We ran PBE0-D3(BJ)//ωB97X-D3(BJ) on the gas-phase dissociation InH(OH2) → InH + H2O (remark: not checked against measurements) and found that its ΔE_diss(0 K) is 0.28 eV. We ran r²SCAN-D4//ωB97X-D3(BJ) on cleavage of the SiHBr–Br bond in gas-phase SiHBr₂ (remark: not checked against measurements) and found that its ΔE_diss(0 K) is 3.00 eV. We ran PBE0-D3(BJ)//ωB97X-D3(BJ) on the gas-phase dissociation GaCl(OMe) → Ga(OMe) + Cl (remark: not checked against measurements) and found that its ΔE_diss(0 K) is 2.22 eV. When the gas-phase dissociation ZrCl(OMe)3 → Zr(OMe)3 + Cl is calculated with PBE0-D3(BJ)//ωB97X-D3(BJ) (remark: not checked against measurements), the ΔE_diss(0 K) is 5.13 eV. When the gas-phase dissociation ZnEt(NMe2) → Zn(NMe2) + C2H5 is calculated with CCSD(T)//ωB97X-D3(BJ) (remark: not checked against measurements), the ΔE_diss(0 K) is 3.11 eV. We ran r²SCAN-D4//ωB97X-D3(BJ) on bond scission in a free Au(PF₃) molecule yielding Au and PF₃ (remark: not checked against measurements) and found that its ΔE_diss(0 K) is 1.15 eV. When cleavage of the Ti(SiCl₃)Cl₂–Cl bond in gas-phase Ti(SiCl₃)Cl₃ is calculated with B2GP-PLYP-D3(BJ)//ωB97X-D3(BJ) (remark: not checked against measurements), the ΔE_diss(0 K) is 3.92 eV. When the gas-phase dissociation BeMe → Be + CH3 is calculated with B2GP-PLYP-D3(BJ)//ωB97X-D3(BJ) (remark: not checked against measurements), the ΔE_diss(0 K) is 2.23 eV. We ran ωB97M-V//ωB97X-D3(BJ) on the gas-phase dissociation GeMeCl3 → GeCl3 + CH3 (remark: not checked against measurements) and found that its ΔE_diss(0 K) is 3.35 eV. We ran B2GP-PLYP-D3(BJ)//ωB97X-D3(BJ) on cleavage of the CuCl–Cl bond in gas-phase CuCl₂ (remark: not checked against measurements; the double hybrid and the other functionals disagree) and found that its ΔE_diss(0 K) is 1.84 eV. We ran r²SCAN-D4//ωB97X-D3(BJ) on the gas-phase dissociation Zr(NMe2)2 → Zr(NMe2) + NMe2 (remark: not checked against measurements; a ground state's spin is unsure) and found that its ΔE_diss(0 K) is 3.83 eV. We ran CCSD(T)//ωB97X-D3(BJ) on the gas-phase dissociation BF(OH)2 → B(OH)2 + F (remark: not checked against measurements) and found that its ΔE_diss(0 K) is 7.24 eV.